DFT results

orthorhombic magnesium metasilicate perovskite, substitutional chlorine on the oxygen site, Wyckoff site 4c, atomic coordinates 0.47, 0.25, 0.6 by r2SCAN with HSE06 band edges -> unpaired electrons (charge +1) 0.00, unpaired electrons (charge 0) 1
Ag2MgGeO4 (I-4), Mg on Ge's site by r2SCAN with HSE06 band edges (remark: further charges may be stable) -> unpaired electrons (charge 0) 2, unpaired electrons (charge -1) 1, unpaired electrons (charge -2) 0.00
anti-bixbyite trimagnesium diphosphide, magnesium vacancy by r2SCAN with HSE06 band edges (remark: further charges may be stable) -> unpaired electrons (charge +4) 0.00, unpaired electrons (charge +3) 1, unpaired electrons (charge -1) 1, unpaired electrons (charge -2) 0.00
barium carbonate (Pmmn), substitutional fluorine on the oxygen site, Wyck. 4e, frac. coords [0.25, 0.55, 0.63] by r2SCAN with HSE06 band edges (remark: further charges may be stable) -> unpaired electrons (charge +1) 0.00, unpaired electrons (charge 0) 1, unpaired electrons (charge -1) 0.00
MgCd₂ZnSe₄ (I4̄), cadmium vacancy, Wyckoff site 2c, atomic coordinates 0, 0.5, 0.25 by r2SCAN+rVV10 with HSE06 band edges -> unpaired electrons (charge +2) 0.00, unpaired electrons (charge -1) 1, unpaired electrons (charge -2) 0.00
low-temperature La₂WO₆, substitutional cobalt on the tungsten site, Wyckoff position 4a (0.05, 0.73, 0.82) by r2SCAN with HSE06 band edges (remark: further charges may be stable) -> unpaired electrons (charge +2) 5, unpaired electrons (charge 0) 3, unpaired electrons (charge -1) 2, unpaired electrons (charge -4) 3
cubic aluminium antimonide, substitutional europium on the aluminum site by r2SCAN+rVV10 with HSE06 band edges -> unpaired electrons (charge +1) 7, unpaired electrons (charge 0) 6, unpaired electrons (charge -1) 7
α-aluminium trifluoride (R3̄c), substitutional beryllium on the aluminum site by r2SCAN with HSE06 band edges (remark: further charges may be stable) -> unpaired electrons (charge 0) 1, unpaired electrons (charge -1) 0.00
MgCdTe2 (P3m1), Mg vacancy by r2SCAN+rVV10 with HSE06 band edges -> unpaired electrons (charge -1) 1, unpaired electrons (charge -2) 0.00
wurtz-kesterite Li₂ZnSnSe₄, lithium-on-zinc antisite defect by r2SCAN with HSE06 band edges -> unpaired electrons (charge +1) 0.00, unpaired electrons (charge 0) 1, unpaired electrons (charge -1) 0.00
InSiO3 (P-31m), F on O's site by r2SCAN with HSE06 band edges -> unpaired electrons (charge +1) 0.00, unpaired electrons (charge 0) 1, unpaired electrons (charge -1) 0.00
Ba2WO3F4 (Cc), interstitial F by r2SCAN with HSE06 band edges -> unpaired electrons (charge +1) 0.00, unpaired electrons (charge 0) 1, unpaired electrons (charge -1) 0.00
Mg2GeO4 (Fd-3m), N on O's site by r2SCAN with HSE06 band edges -> unpaired electrons (charge +1) 2, unpaired electrons (charge 0) 1, unpaired electrons (charge -1) 0.00
Ga4Se3S (P63mc), S vacancy by r2SCAN+rVV10 with HSE06 band edges -> unpaired electrons (charge 0) 0.00, unpaired electrons (charge -1) 1, unpaired electrons (charge -2) 0.00
Cu2HgSiS4 (Pmn21), Ni on Cu's site by r2SCAN with HSE06 band edges -> unpaired electrons (charge +1) 2, unpaired electrons (charge 0) 1, unpaired electrons (charge -1) 0.00
AlVO4 (I-4), Mo on V's site by r2SCAN with HSE06 band edges -> unpaired electrons (charge +1) 0.00, unpaired electrons (charge 0) 1
CdC₄N₂H₄Cl₂ (C2/m), hydrogen vacancy by r2SCAN+rVV10 with HSE06 band edges -> unpaired electrons (charge +1) 0.00, unpaired electrons (charge 0) 1, unpaired electrons (charge -1) 0.00
CsKZrS₃ (C2/c), substitutional fluorine on the sulfur site, Wyck. 4e, frac. coords [0, 0.79, 0.25] by r2SCAN+rVV10 with HSE06 band edges (remark: further charges may be stable) -> unpaired electrons (charge +1) 0.00, unpaired electrons (charge 0) 1
BaZn₂Si₂O₇ (Cmcm), zinc-on-barium antisite defect by r2SCAN with HSE06 band edges -> unpaired electrons (charge +1) 1, unpaired electrons (charge 0) 0.00, unpaired electrons (charge -1) 1, unpaired electrons (charge -2) 0.00
Ca2BiO2(AsO4) (Cmc21), Pb on Bi's site by r2SCAN with HSE06 band edges -> unpaired electrons (charge +1) 0.00, unpaired electrons (charge 0) 1, unpaired electrons (charge -1) 0.00
BaAl₂Te₄ (P4/nbm), interstitial hydrogen atom by r2SCAN+rVV10 with HSE06 band edges -> unpaired electrons (charge +1) 0.00, unpaired electrons (charge 0) 1, unpaired electrons (charge -1) 0.00
Ba4Ga2O7 (P21/c), interstitial Ga by r2SCAN with HSE06 band edges -> unpaired electrons (charge +3) 0.00, unpaired electrons (charge +1) 0.00, unpaired electrons (charge -1) 0.00, unpaired electrons (charge -2) 1, unpaired electrons (charge -3) 0.00
BeAl2SiN4 (I-42m), Be on Al's site by r2SCAN with HSE06 band edges (remark: further charges may be stable) -> unpaired electrons (charge 0) 1, unpaired electrons (charge -1) 0.00
takedaite (tricalcium borate), substitutional beryllium on the boron site by r2SCAN with HSE06 band edges (remark: further charges may be stable) -> unpaired electrons (charge 0) 1, unpaired electrons (charge -1) 0.00
Li₂SrGeS₄ (I4̄2m), lithium-on-strontium antisite defect by r2SCAN with HSE06 band edges -> unpaired electrons (charge +1) 0.00, unpaired electrons (charge 0) 1, unpaired electrons (charge -1) 0.00
CdZn₃S₄ (P4̄3m), sulfur-on-zinc antisite defect by r2SCAN with HSE06 band edges -> unpaired electrons (charge +2) 0.00, unpaired electrons (charge +1) 1, unpaired electrons (charge 0) 0.00, unpaired electrons (charge -1) 1, unpaired electrons (charge -2) 0.00
In₄As₃P (P4̄3m), arsenic-on-indium antisite defect by r2SCAN+rVV10 with HSE06 band edges -> unpaired electrons (charge +2) 0.00, unpaired electrons (charge +1) 1, unpaired electrons (charge 0) 0.00
Ba₄Nb₂TeO₁₂ (R3m), substitutional antimony on the tellurium site by r2SCAN with HSE06 band edges -> unpaired electrons (charge +1) 0.00, unpaired electrons (charge 0) 1, unpaired electrons (charge -1) 0.00
AgZnAsO₄ (I4̄), substitutional lithium on the zinc site by r2SCAN with HSE06 band edges (remark: further charges may be stable) -> unpaired electrons (charge 0) 1, unpaired electrons (charge -1) 0.00
monoclinic lithium boronitride, nitrogen-on-boron antisite defect by r2SCAN with HSE06 band edges -> unpaired electrons (charge +2) 0.00, unpaired electrons (charge +1) 1, unpaired electrons (charge 0) 0.00, unpaired electrons (charge -1) 1, unpaired electrons (charge -2) 2, unpaired electrons (charge -3) 1
In₂AlSb₃ (I4̄m2), substitutional silicon on the aluminum site by r2SCAN+rVV10 with HSE06 band edges -> unpaired electrons (charge +1) 0.00, unpaired electrons (charge 0) 1
BaCa₂(CO₃)₂F₂ (Cmcm), barium vacancy by r2SCAN with HSE06 band edges (remark: further charges may be stable) -> unpaired electrons (charge -1) 1, unpaired electrons (charge -2) 0.00